Relaxed structures from a DFT study of an Al vacancy near the interface of SiO2 on the polar faces of Al0.25Ga0.75N

They can include metastable forms and reference structures, such as a clean host or a free molecule. Learned potentials proposed many of the starting structures, and made any amorphous part.

A periodic cell (Al19Ga59H6N75O73Si33, charge +1), relaxed in r2SCAN:
265
Lattice="11.4786 0 0 -0.4415 11.4701 0 0.8757 -0.6175 24.9292" pbc="T T T"
N 2.296 8.819 0.44
N 8.495 7.15 0.484
N 4.624 11.041 0.578
N 9.402 4.134 0.692
N 3.292 5.7 0.722
N 0.158 6.428 0.706
N 5.419 7.907 0.673
N 1.035 3.379 0.849
N 6.241 4.871 0.752
N 10.757 9.543 0.841
N 7.784 10.302 0.842
N 1.88 0.399 0.86
N 10.377 1.118 0.926
N 7.225 1.88 0.869
N 4.134 2.683 0.946
Ga 10.29 7.694 1.227
Ga 4.093 9.275 1.2
Ga 6.791 0.059 1.337
Ga 3.747 0.833 1.286
Ga 11.154 4.682 1.337
Ga 8.031 5.386 1.251
Ga 1.918 7.016 1.262
Ga 7.216 8.488 1.287
Al 1.055 10.049 1.272
Ga 9.013 2.369 1.401
Ga 2.787 3.959 1.424
Al 5.018 6.154 1.372
Al 9.49 10.838 1.418
Al 0.598 1.641 1.452
Ga 5.912 3.146 1.497
N 8.038 5.431 3.248
N 10.275 7.712 3.213
N 7.157 8.456 3.237
N 4.108 9.201 3.201
N 1.107 9.976 3.197
N 6.776 0.06 3.306
N 3.73 0.85 3.265
N 0.634 1.635 3.322
N 11.17 4.677 3.288
N 5.009 6.197 3.278
N 1.972 7 3.255
N 9.456 10.79 3.295
N 8.976 2.385 3.354
N 5.915 3.182 3.416
N 2.811 3.985 3.362
Ga 1.961 0.317 3.871
Ga 10.334 1.111 3.924
Ga 4.124 2.641 3.942
Ga 1.035 3.427 3.946
Ga 9.393 4.194 3.924
Al 6.322 4.959 3.92
Al 3.263 5.738 3.905
Ga 0.165 6.473 3.869
Ga 8.516 7.21 3.885
Al 5.423 7.971 3.853
Al 2.385 8.749 3.876
Ga 10.787 9.494 3.855
Ga 7.67 10.244 3.897
Ga 4.569 10.997 3.91
Ga 7.207 1.828 3.986
N 1.941 0.344 5.823
N 6.324 4.99 5.825
N 3.231 5.752 5.814
N 0.186 6.452 5.85
N 8.534 7.225 5.846
N 5.412 8.012 5.776
N 2.387 8.717 5.81
N 10.801 9.51 5.811
N 7.806 10.113 5.793
N 4.364 10.93 5.801
N 10.339 1.116 5.869
N 7.258 2.049 5.873
N 4.119 2.657 5.888
N 1.001 3.447 5.883
N 9.461 4.233 5.878
Al 1.924 6.972 6.427
Ga 3.725 0.858 6.492
Ga 0.631 1.634 6.485
Ga 9.009 2.404 6.481
Ga 5.886 3.199 6.513
Ga 2.785 3.961 6.461
Al 11.2 4.706 6.463
Ga 8.078 5.449 6.527
Ga 4.998 6.245 6.512
Ga 10.31 7.745 6.459
Ga 7.155 8.481 6.508
Al 4.134 9.224 6.467
Ga 1.082 10.034 6.463
Ga 9.454 10.792 6.457
N 11.199 4.682 8.348
N 1.936 6.967 8.33
N 3.679 0.9 8.439
N 0.662 1.586 8.427
N 9.004 2.404 8.397
N 2.819 3.927 8.399
N 10.286 7.782 8.411
N 4.184 9.234 8.376
N 1.082 10.104 8.43
N 9.463 10.779 8.39
N 5.868 3.247 8.461
N 8.042 5.448 8.478
N 5.062 6.256 8.508
N 7.138 8.479 8.467
N 6.786 0.138 8.617
Ga 2.386 8.763 8.935
Ga 10.326 1.11 8.993
Ga 7.227 1.953 9.032
Al 4.122 2.686 8.958
Ga 1.043 3.402 9.048
Ga 9.437 4.187 9.033
Ga 3.276 5.693 9.047
Ga 0.131 6.477 8.955
Ga 7.685 10.277 8.966
Ga 4.552 11.049 9.02
Al 1.968 0.377 9.064
Ga 8.529 7.246 9.106
Ga 10.797 9.545 9.089
Al 6.323 4.969 9.151
Al 5.424 8.015 9.164
N 4.091 2.744 10.792
N 10.31 1.133 10.893
N 9.447 4.124 10.942
N 0.158 6.507 10.88
N 2.365 8.696 10.87
N 7.707 10.296 10.909
N 2.001 0.404 11.012
N 7.266 1.948 10.999
N 0.998 3.323 10.993
N 3.205 5.733 11.033
N 8.543 7.257 11.049
N 4.526 11.034 11.028
N 6.321 4.95 11.109
N 10.838 9.592 11.091
Al 1.88 6.966 11.218
N 5.345 8.089 11.154
Ga 6.794 0.128 11.5
Ga 3.813 1.02 11.541
Ga 11.21 4.689 11.536
Al 0.563 1.553 11.577
Al 9.036 2.39 11.574
Ga 5.82 3.101 11.602
Ga 1.192 10.069 11.605
Ga 9.445 10.848 11.563
Ga 2.754 3.904 11.665
Ga 8.163 5.42 11.672
Ga 7.213 8.54 11.678
Al 3.944 9.348 11.674
Ga 4.974 6.225 11.819
Ga 10.337 7.756 11.754
O 5.058 1.975 13.034
O 2.664 9.777 13.116
O 11.728 0.969 13.193
H 2.798 3.787 13.185
O 6.961 -0.036 13.273
O 9.328 2.155 13.263
O 11.404 5.154 13.274
H 10.526 7.866 13.272
O 8.709 5.256 13.38
O 7.546 8.947 13.43
O 4.991 6.038 13.639
O 9.1 11.055 13.726
Si 10.312 1.1 13.974
Si 7.509 10.438 14.034
Si 10.099 5.243 14.204
Si 5.2 2.274 14.65
O 3.261 7.701 14.584
Si 3.001 9.286 14.687
O 6.383 3.411 14.757
O 4.405 10.035 14.9
Si 4.128 6.367 14.965
O 3.727 2.724 15.142
O 10.161 4.007 15.232
O 2.988 5.236 15.243
O 10.097 6.563 15.176
O 10.629 1.464 15.511
O 5.605 1.014 15.56
O 6.926 10.486 15.55
O 1.153 3.242 15.695
Si 2.687 3.754 15.831
O 1.895 9.551 15.831
O 7.75 5.598 15.874
Si 5.375 10.914 15.856
Si 11.069 2.96 16.032
Si 7.115 4.084 16.056
O 5.023 6.611 16.334
Si 8.941 6.675 16.289
O 8.633 8.273 16.516
O 10.92 9.66 16.646
O 8.126 3.02 16.736
O 5.906 4.29 17.119
Si 0.965 9.394 17.173
O 4.887 10.56 17.345
O 2.984 3.782 17.396
Si 9.472 9.398 17.352
O 10.613 3.073 17.591
O 8.608 10.748 17.628
Si 5.572 5.782 17.658
O 9.457 6.178 17.742
O 1.068 7.928 17.906
Si 9.052 2.973 18.081
O 1.433 10.531 18.251
O 6.907 6.294 18.476
O 4.378 5.645 18.728
Si 3.126 4.611 18.755
O 9.876 8.913 18.85
Si 5.365 -0.459 18.9
O 8.867 1.593 18.875
Si 8.412 5.786 18.922
Si 8.466 0.04 18.961
O 1.816 5.535 18.971
O 4.476 0.889 19.101
O 8.554 4.173 19.067
O 6.891 -0.07 19.167
Si 1.372 7.061 19.271
Si 1.682 -0.373 19.776
O 3.392 3.434 19.819
O 4.442 9.725 19.784
O 2.096 1.177 19.975
O 2.594 7.81 20.016
Si 3.582 1.852 20.074
Si 9.949 9.84 20.19
O 11.187 10.869 20.198
O 8.886 6.504 20.285
O 11.563 6.886 20.261
O 8.652 10.784 20.27
Si 3.265 9.103 20.715
O 2.146 10.267 20.827
Si 10.177 7.122 21.05
O 10.035 8.714 21.329
O 4.35 1.881 21.494
O 5.796 -0.273 22.071
O 3.646 8.651 22.239
Si 5.255 1.142 22.583
O 10.105 6.439 22.553
O 6.155 8.613 23.146
O 5.347 4.151 23.246
O 1.553 7.296 23.237
O 11.484 4.254 23.292
O 2.751 4.678 23.347
O 6.457 1.912 23.366
O 10.19 1.893 23.387
O 8.785 4.092 23.391
O 7.4 6.226 23.388
O 1.553 0.868 23.493
O 4.681 6.582 23.527
Si 2.698 8.364 23.541
Ga 6.025 10.351 23.506
O 8.21 -0.584 23.564
O 8.736 8.302 23.575
O 10.347 10.326 23.63
O 4.138 0.63 23.728
Ga 7.023 3.694 23.72
Ga 1.191 5.556 23.673
Si 8.959 6.713 23.668
O 1.999 9.845 23.673
Si 10.211 3.439 23.798
Si 4.202 5.053 23.846
Si 6.151 7.211 23.823
Ga 11.287 0.575 23.865
Si 2.72 -0.072 24.024
Si 8.87 9.832 23.994
H 11.581 9.014 24.748
H 8.063 1.234 24.771
H 1.94 2.753 24.752
H 5.106 2.118 24.862

A periodic cell (Al19Ga59H6N75O73Si33, charge +2, net moment 1 μB), relaxed in r2SCAN:
265
Lattice="11.4786 0 0 -0.4415 11.4701 0 0.8757 -0.6175 24.9292" pbc="T T T"
N 2.313 8.818 0.427
N 8.507 7.15 0.462
N 5.414 7.901 0.645
N 4.648 11.043 0.588
N 9.408 4.143 0.696
N 3.298 5.703 0.712
N 0.173 6.427 0.686
N 1.042 3.383 0.842
N 6.256 4.878 0.758
N 10.78 9.549 0.809
N 7.802 10.305 0.833
N 1.895 0.41 0.854
N 10.391 1.123 0.916
N 7.233 1.872 0.894
N 4.146 2.692 0.945
Ga 8.042 5.402 1.237
Ga 1.928 7.019 1.242
Ga 10.313 7.704 1.178
Ga 7.21 8.486 1.212
Ga 4.102 9.274 1.175
Al 1.077 10.057 1.241
Ga 6.814 0.044 1.347
Ga 3.761 0.839 1.267
Ga 11.166 4.689 1.32
Al 0.609 1.644 1.441
Ga 9.031 2.373 1.385
Ga 2.792 3.964 1.412
Al 5.021 6.156 1.355
Al 9.516 10.838 1.388
Ga 5.92 3.155 1.49
N 7.125 8.444 3.147
N 1.977 7.003 3.247
N 10.307 7.733 3.167
N 4.118 9.205 3.194
N 1.145 9.987 3.169
N 3.757 0.853 3.26
N 0.64 1.634 3.316
N 8.991 2.396 3.35
N 11.176 4.684 3.281
N 8.053 5.475 3.281
N 5.003 6.199 3.274
N 9.488 10.776 3.269
N 6.829 0.025 3.369
N 5.93 3.194 3.418
N 2.811 3.983 3.357
Ga 1.979 0.325 3.85
Ga 0.167 6.482 3.84
Ga 8.53 7.29 3.788
Al 5.421 7.97 3.822
Ga 10.845 9.504 3.83
Ga 7.731 10.158 3.822
Ga 10.339 1.099 3.894
Ga 7.227 1.834 3.926
Ga 4.129 2.647 3.922
Ga 1.033 3.425 3.934
Ga 9.402 4.21 3.895
Al 6.326 4.979 3.899
Al 3.256 5.735 3.892
Al 2.397 8.75 3.856
Ga 4.585 10.995 3.864
N 8.586 7.94 5.671
N 8.138 9.55 5.672
N 1.962 0.368 5.812
N 10.305 1.055 5.849
N 7.26 2.12 5.836
N 6.304 5.008 5.821
N 3.206 5.742 5.809
N 0.158 6.464 5.837
N 5.361 7.999 5.774
N 2.413 8.714 5.798
N 10.953 9.546 5.786
N 4.329 10.928 5.8
N 4.102 2.67 5.878
N 0.966 3.439 5.878
N 9.447 4.243 5.871
Al 1.909 6.979 6.417
Ga 9.562 10.691 6.44
Ga 3.686 0.894 6.508
Ga 0.617 1.612 6.473
Ga 9.052 2.367 6.483
Ga 5.822 3.209 6.523
Ga 2.748 3.958 6.464
Al 11.191 4.721 6.464
Ga 4.946 6.233 6.532
Ga 10.393 7.841 6.455
Al 4.095 9.191 6.489
Ga 1.154 10.059 6.472
Ga 7.998 5.195 6.627
Ga 6.965 8.441 6.66
N 11.185 4.679 8.345
N 1.922 6.966 8.318
N 3.674 0.901 8.449
N 0.646 1.573 8.418
N 8.989 2.39 8.387
N 2.803 3.919 8.4
N 10.279 7.784 8.399
N 4.175 9.225 8.393
N 1.089 10.104 8.442
N 9.449 10.756 8.367
N 5.856 3.248 8.461
N 8.029 5.443 8.495
N 5.04 6.252 8.524
N 7.102 8.466 8.543
N 6.767 0.117 8.657
Ga 10.315 1.088 8.998
Al 4.105 2.686 8.983
Ga 0.123 6.474 8.963
Ga 2.366 8.749 8.966
Ga 7.707 10.26 9.029
Al 1.958 0.378 9.084
Ga 7.22 1.972 9.062
Ga 1.027 3.389 9.055
Ga 9.453 4.161 9.061
Ga 3.242 5.687 9.067
Ga 8.54 7.248 9.13
Ga 10.801 9.546 9.113
Ga 4.505 11.034 9.076
Al 6.287 4.968 9.192
Al 5.381 8.002 9.239
N 4.084 2.741 10.808
N 10.296 1.116 10.892
N 0.145 6.499 10.879
N 2.355 8.683 10.895
N 7.703 10.291 10.939
N 1.998 0.403 11.024
N 7.253 1.936 11.004
N 0.983 3.313 10.994
N 9.432 4.107 10.951
N 3.187 5.726 11.046
N 6.311 4.942 11.127
N 8.536 7.247 11.056
N 10.832 9.59 11.1
N 4.517 11.028 11.054
N 5.327 8.082 11.194
Al 1.86 6.955 11.265
Ga 6.789 0.118 11.54
Ga 3.807 1.023 11.582
Al 0.549 1.543 11.586
Al 9.028 2.371 11.59
Ga 5.809 3.093 11.63
Ga 11.199 4.68 11.551
Ga 1.185 10.069 11.635
Ga 9.441 10.84 11.611
Ga 2.735 3.894 11.688
Ga 8.16 5.413 11.695
Ga 7.211 8.537 11.713
Al 3.927 9.344 11.719
Ga 10.331 7.748 11.774
Ga 4.956 6.214 11.853
O 5.052 1.958 13.047
O 2.644 9.791 13.127
O 11.713 0.933 13.191
H 2.775 3.772 13.203
O 6.958 -0.057 13.302
O 9.322 2.128 13.271
O 11.416 5.17 13.275
H 10.526 7.871 13.287
O 8.724 5.263 13.386
O 7.537 8.919 13.465
O 4.98 6.005 13.659
O 9.094 11.033 13.739
Si 10.307 1.081 13.993
Si 7.501 10.411 14.066
Si 10.109 5.246 14.214
O 3.263 7.704 14.553
Si 5.2 2.277 14.667
O 6.39 3.408 14.747
Si 2.998 9.287 14.698
O 4.404 10.039 14.888
Si 4.114 6.367 14.979
O 3.73 2.739 15.145
O 10.17 3.991 15.215
O 10.113 6.559 15.19
O 2.968 5.245 15.263
O 10.633 1.453 15.522
O 5.604 1.014 15.57
O 6.914 10.476 15.577
O 1.155 3.231 15.7
Si 2.683 3.756 15.847
O 1.904 9.549 15.845
O 7.754 5.607 15.867
Si 5.362 10.912 15.866
Si 11.07 2.955 16.038
Si 7.117 4.095 16.048
O 5.008 6.629 16.339
Si 8.947 6.68 16.292
O 8.644 8.279 16.514
O 10.93 9.662 16.641
O 8.124 3.032 16.734
O 5.896 4.304 17.098
Si 0.968 9.396 17.184
O 4.847 10.559 17.343
O 2.982 3.774 17.409
Si 9.483 9.403 17.351
O 10.607 3.079 17.592
O 8.626 10.757 17.62
Si 5.566 5.79 17.657
O 9.454 6.181 17.746
O 1.075 7.928 17.905
Si 9.046 2.981 18.082
O 1.429 10.533 18.264
O 6.903 6.298 18.471
O 4.377 5.645 18.73
Si 3.126 4.61 18.765
O 9.891 8.923 18.85
Si 5.36 -0.456 18.898
Si 8.468 0.044 18.949
O 8.859 1.599 18.872
Si 8.406 5.79 18.921
O 1.816 5.534 18.978
O 6.893 -0.079 19.135
O 4.484 0.897 19.116
O 8.546 4.177 19.071
Si 1.376 7.062 19.27
Si 1.682 -0.367 19.787
O 3.397 3.441 19.834
O 4.446 9.729 19.785
O 2.101 1.182 19.989
O 2.595 7.812 20.019
Si 3.586 1.859 20.086
Si 9.949 9.851 20.19
O 11.188 10.878 20.217
O 8.879 6.513 20.283
O 11.563 6.896 20.256
O 8.649 10.79 20.263
Si 3.267 9.107 20.709
O 2.148 10.27 20.835
Si 10.175 7.133 21.034
O 10.024 8.722 21.329
O 4.353 1.891 21.51
O 5.816 -0.26 22.061
O 3.658 8.66 22.233
O 10.116 6.443 22.539
Si 5.272 1.149 22.582
O 6.157 8.619 23.14
O 5.36 4.148 23.25
O 1.563 7.297 23.23
O 11.495 4.249 23.29
O 2.758 4.664 23.337
O 6.474 1.912 23.379
O 10.186 1.895 23.405
O 8.796 4.11 23.397
O 7.401 6.228 23.365
O 1.57 0.874 23.484
O 4.677 6.579 23.5
Si 2.71 8.365 23.526
Ga 6.044 10.358 23.488
O 8.226 -0.575 23.564
Ga 1.203 5.555 23.646
Si 8.963 6.706 23.642
O 8.737 8.3 23.581
O 10.363 10.329 23.625
O 4.164 0.623 23.735
Ga 7.037 3.694 23.709
O 2.011 9.846 23.682
Ga 11.303 0.58 23.848
Si 10.219 3.445 23.796
Si 4.207 5.049 23.83
Si 6.146 7.207 23.793
Si 2.737 -0.067 24.014
Si 8.885 9.836 23.979
H 1.948 2.758 24.745
H 11.61 9.028 24.717
H 8.061 1.216 24.795
H 5.122 2.13 24.86

A periodic cell (Al19Ga59H6N75O73Si33, charge +3), relaxed in r2SCAN:
265
Lattice="11.4786 0 0 -0.4415 11.4701 0 0.8757 -0.6175 24.9292" pbc="T T T"
N 8.517 7.167 0.48
N 2.335 8.833 0.458
N 4.644 11.055 0.588
N 9.43 4.163 0.696
N 3.315 5.717 0.729
N 0.186 6.448 0.702
N 5.438 7.934 0.692
N 1.058 3.396 0.845
N 6.259 4.901 0.76
N 10.789 9.552 0.832
N 7.824 10.3 0.847
N 1.921 0.412 0.878
N 10.411 1.121 0.925
N 7.248 1.899 0.915
N 4.146 2.688 0.978
Ga 8.053 5.413 1.234
Ga 10.314 7.708 1.213
Ga 4.119 9.3 1.214
Ga 6.824 0.036 1.278
Ga 3.777 0.831 1.305
Ga 9.074 2.39 1.337
Ga 11.188 4.709 1.318
Ga 1.943 7.039 1.254
Ga 7.246 8.494 1.295
Al 1.083 10.058 1.259
Al 0.632 1.654 1.433
Ga 2.8 3.985 1.417
Al 5.034 6.185 1.372
Al 9.525 10.837 1.412
Ga 5.911 3.191 1.466
N 8.057 5.446 3.243
N 10.298 7.722 3.207
N 7.184 8.469 3.245
N 1.138 9.984 3.195
N 6.826 0.062 3.303
N 3.776 0.846 3.324
N 0.669 1.648 3.312
N 11.2 4.697 3.28
N 5.029 6.225 3.288
N 2.006 7.031 3.264
N 4.155 9.264 3.271
N 9.494 10.788 3.285
N 9.024 2.402 3.366
N 2.832 4.006 3.366
N 5.939 3.193 3.452
Ga 7.253 1.849 3.616
Ga 1.978 0.314 3.848
Ga 10.38 1.09 3.879
Ga 4.119 2.655 3.92
Ga 1.05 3.439 3.926
Ga 9.424 4.235 3.879
Al 6.346 4.996 3.896
Al 3.282 5.765 3.899
Ga 0.194 6.499 3.852
Ga 8.543 7.228 3.885
Al 5.46 8.001 3.865
Al 2.421 8.779 3.885
Ga 10.821 9.495 3.851
Ga 7.728 10.24 3.943
Ga 4.65 11.046 3.939
N 1.96 0.328 5.812
N 10.369 1.077 5.83
N 9.46 4.23 5.846
N 6.332 5.002 5.81
N 3.247 5.776 5.817
N 0.214 6.471 5.84
N 8.55 7.205 5.849
N 5.437 8.054 5.794
N 2.464 8.777 5.828
N 10.837 9.504 5.809
N 7.75 10.204 5.822
N 4.077 2.67 5.877
N 0.982 3.443 5.872
N 4.691 11.1 6.078
Al 11.217 4.746 6.44
Al 1.942 7.015 6.418
Ga 10.317 7.753 6.449
Ga 9.432 10.732 6.411
Ga 3.618 0.91 6.533
Ga 0.664 1.609 6.471
Ga 9.339 2.474 6.49
Ga 2.721 4.016 6.464
Ga 8.094 5.471 6.524
Ga 4.997 6.318 6.524
Ga 7.221 8.53 6.46
Al 4.177 9.235 6.525
Ga 1.08 10.02 6.474
Ga 5.624 3.454 6.576
N 6.201 0.357 6.699
N 6.32 0.299 7.966
N 8.933 2.352 8.306
N 11.154 4.662 8.323
N 1.911 6.954 8.317
N 0.61 1.576 8.412
N 5.806 3.258 8.437
N 2.778 3.932 8.393
N 10.269 7.769 8.41
N 4.146 9.194 8.414
N 1.073 10.092 8.446
N 9.465 10.751 8.364
N 3.585 0.914 8.456
N 8.012 5.417 8.467
N 5.041 6.249 8.516
N 7.114 8.444 8.453
Ga 7.163 1.958 8.935
Ga 10.293 1.065 8.992
Al 4.041 2.683 8.991
Ga 9.402 4.171 9.028
Ga 0.112 6.46 8.956
Ga 2.341 8.72 8.977
Al 1.895 0.368 9.103
Ga 0.998 3.393 9.05
Ga 3.241 5.697 9.069
Ga 8.53 7.189 9.114
Ga 10.815 9.512 9.118
Ga 7.884 10.036 9.064
Ga 4.371 10.993 9.055
Al 6.301 4.982 9.178
Al 5.405 7.998 9.203
N 4.056 2.732 10.8
N 10.273 1.108 10.872
N 7.214 1.876 10.863
N 9.403 4.076 10.918
N 0.127 6.48 10.87
N 2.331 8.665 10.905
N 7.686 10.274 10.897
N 1.974 0.392 11.034
N 0.964 3.306 10.98
N 3.173 5.715 11.043
N 8.517 7.23 11.043
N 4.498 11.018 10.992
N 6.3 4.915 11.11
N 10.815 9.58 11.106
N 5.322 8.068 11.171
Al 1.838 6.935 11.284
Ga 6.765 0.088 11.481
Al 8.987 2.343 11.538
Ga 11.169 4.663 11.538
Ga 3.788 1.016 11.582
Al 0.526 1.546 11.578
Ga 5.794 3.069 11.586
Ga 9.433 10.835 11.628
Ga 2.711 3.891 11.688
Ga 8.145 5.394 11.683
Ga 7.189 8.502 11.711
Al 3.916 9.325 11.703
Ga 1.171 10.055 11.656
Ga 4.944 6.196 11.842
Ga 10.311 7.729 11.771
O 5.064 1.944 13.013
O 2.653 9.809 13.116
O 6.927 -0.098 13.238
O 11.659 0.951 13.174
O 9.237 2.104 13.229
H 2.751 3.741 13.198
O 11.417 5.159 13.254
H 10.511 7.852 13.283
O 8.734 5.262 13.36
O 7.535 8.902 13.446
O 4.978 5.986 13.644
O 9.064 11.028 13.695
Si 10.25 1.094 13.971
Si 7.475 10.396 14.036
Si 10.113 5.241 14.201
O 3.258 7.693 14.503
Si 5.198 2.276 14.644
O 6.391 3.401 14.72
Si 3 9.275 14.689
O 4.41 10.015 14.885
Si 4.103 6.356 14.96
O 3.725 2.739 15.11
O 10.164 3.97 15.179
O 2.952 5.237 15.237
O 10.12 6.546 15.18
O 5.59 1.004 15.535
O 10.586 1.45 15.498
O 6.908 10.489 15.547
O 1.146 3.206 15.677
Si 2.672 3.746 15.826
O 7.757 5.603 15.841
O 1.91 9.528 15.839
Si 5.353 10.909 15.859
Si 11.059 2.943 16.02
Si 7.114 4.093 16.026
O 4.994 6.628 16.317
Si 8.949 6.674 16.28
O 8.651 8.275 16.493
O 10.94 9.655 16.638
O 8.117 3.029 16.714
O 5.887 4.305 17.065
Si 0.976 9.386 17.186
Si 9.488 9.394 17.341
O 4.848 10.566 17.338
O 2.972 3.77 17.387
O 10.599 3.075 17.571
Si 5.56 5.788 17.636
O 8.627 10.746 17.606
O 9.45 6.174 17.734
O 1.083 7.923 17.914
Si 9.037 2.975 18.064
O 1.444 10.528 18.258
O 6.899 6.292 18.45
Si 3.123 4.602 18.747
O 4.371 5.639 18.707
O 9.89 8.912 18.84
Si 5.365 -0.465 18.899
Si 8.473 0.035 18.936
O 8.853 1.592 18.851
Si 8.4 5.784 18.91
O 1.814 5.524 18.975
O 6.9 -0.099 19.132
O 4.495 0.889 19.129
O 8.537 4.17 19.055
Si 1.378 7.051 19.277
Si 1.692 -0.377 19.784
O 3.402 3.432 19.814
O 4.449 9.718 19.782
O 2.11 1.172 19.996
O 2.598 7.794 20.036
Si 3.591 1.855 20.087
Si 9.953 9.841 20.179
O 11.197 10.863 20.209
O 8.878 6.497 20.277
O 11.564 6.884 20.262
O 8.66 10.79 20.253
Si 3.271 9.097 20.709
O 2.153 10.259 20.837
Si 10.17 7.124 21.03
O 10.02 8.713 21.321
O 4.352 1.907 21.518
O 5.838 -0.229 22.055
O 3.675 8.669 22.24
O 10.111 6.445 22.546
Si 5.282 1.174 22.585
O 5.365 4.177 23.242
O 6.173 8.632 23.157
O 11.513 4.261 23.293
O 1.58 7.316 23.254
O 6.475 1.937 23.402
O 10.201 1.899 23.439
O 8.808 4.112 23.405
O 2.768 4.686 23.362
O 7.408 6.235 23.408
O 1.594 0.884 23.518
O 4.691 6.608 23.546
Si 2.735 8.376 23.537
Ga 6.04 10.37 23.474
O 8.22 -0.559 23.634
O 8.739 8.315 23.574
O 10.366 10.335 23.622
O 4.187 0.633 23.748
Ga 7.042 3.726 23.694
Ga 1.211 5.576 23.654
Si 8.973 6.726 23.658
O 2.034 9.855 23.704
Ga 11.324 0.575 23.84
Si 10.236 3.459 23.794
Si 4.22 5.072 23.844
Si 6.165 7.231 23.832
Si 2.765 -0.061 24.033
Si 8.894 9.839 23.993
H 1.968 2.775 24.747
H 11.619 9.017 24.738
H 8.07 1.264 24.813
H 5.114 2.104 24.889
